{"compound": "O5 Sc2 Sr2", "space_group": "P4/mmm", "method": "HISS", "calculated electronic band gap [eV]": 4.2}
{"compound": "Bi2 In4 Se9", "space_group": "P1̄", "method": "DFT-LDA", "calculated lowest direct bandgap [eV]": 0.946}
{"compound": "Co3 Ni2 Pt1", "space_group": "P2/m", "system": "+1.5% strain applied along the [010] axis", "method": "GGA-PBEsol", "cell parameter a [Å]": 4.352, "lattice parameter b [Å]": 2.582, "unit cell dimension c [Å]": 6.107, "crystallographic density D_x [g/cm3]": 11.84, "mean nearest-neighbour distance [Å]": 2.446, "minimum first-shell coordination distance d_min of Co [Å]": 2.399}
{"compound": "Al3 S1 Se2", "space_group": "C2/m", "system": "Immm ordered phase", "method": "r²SCAN", "V/N [Å3/atom]": 19}
{"compound": "Ti2MnIr2CoAl2", "space_group": "P-4m2", "method": "GGA-PBEsol", "V/N [Å3/atom]": 13}
{"compound": "Ba3 S1 Se2", "space_group": "Immm", "system": "sheared by +3% between the [001] and [100] axes", "method": "TASK", "remark": "doubtful", "average electron effective mass [m_e]": 0.43}
{"compound": "BaCu2O3", "space_group": "Cmmm", "method": "SevenNet-0 (machine-learned potential)", "V/N [Å3/atom]": 15}
{"compound": "Mo1 S5 Se3 W2 Zr1", "space_group": "Pm", "system": "+1% uniaxial deformation along [100], cell otherwise fixed", "method": "HSE06+D3(BJ)", "remark": "doubtful: the average over energy may be far from the value at the Fermi level itself, and can even change the other way", "DOS within ~0.4 eV of E_F [states/eV per atom]": 0.156}